## cubic B12BaLa (#225)
r2SCAN results
K0: 167 GPa

## (O2)Sb(Cl2)F6 (P-1)
r2SCAN+rVV10 results
K0: 14 GPa